Compound  Space group  Functional  Unscreened plasma energy of free electrons [eV]  Least unscreened plasma energy over polarisations [eV]  Lowest plasmon [eV]  Plasmonic quality −ε1/ε2 at 633 nm  Sunlight absorbed by an opaque piece [%]  Daylight through a 10 nm film [%]
TiNi4Pt3  I4/mmm  r²SCAN  3.64  2.61  22.79  0.33  30  14